crystal & case & functional & position of the first maximum in the first derivative of the full-core-hole As K-edge XAS spectrum [eV] & photon energy of the first As K-edge NEXAFS peak (FCH) [eV] & full-core-hole (FCH) As 1s photoabsorption cross section at the lowest-energy peak [Mb] & energy of the strongest As K-edge peak (full core hole) [eV] \\
\hline
xenotime-type HoAsO$_{4}$ & element: As, hole: whole & r²SCAN, with a whole hole & 11891.3 & 11892.5 & 0.0561 & 11892.5 \\